{"compound": "Hf₃ZrO₈", "space_group": "P4̄2m", "system": "-0.5% isotropic strain within the (001) plane", "method": "PBE0@PBE", "theoretical band gap [eV]": 7.14}